La2Rh2PtSi3 [Amm2] | DFT-r2SCAN | Vzz(Pt) 52.0 ×10²¹ V/m² | Pt quadrupolar asymmetry parameter ηQ 0.04
K2IrOs3O12 [C2] | DFT-r2SCAN | Vzz(Ir) -14.1 ×10²¹ V/m² | Ir quadrupolar asymmetry parameter ηQ 0.09